r²SCAN gives an O atom (neighbours In at 2.29 Å (which has 6 O), Zn at 2.29 Å (4 O), In at 2.29 Å (5 O), In at 2.32 Å (5 O), In at 2.34 Å (6 O); 2.82 Å from the defect) at an O vacancy (charge +1; the missing O was bonded to 2 In and 1 Ga; nearest metals In at 2.0 Å, Ga at 2.0 Å, In at 2.1 Å, Ga at 3.3 Å and Zn at 3.5 Å) in a-InGaZnO4 (cooling rate 3 K/ps) (remark: a learned potential made the glass; it may ionize in a larger cell; this form is never the stable one in HSE06) a net s spin on the atom (in its PAW sphere) of 0.011 electrons and a net p spin on the atom (in its PAW sphere) of 0.079 electrons.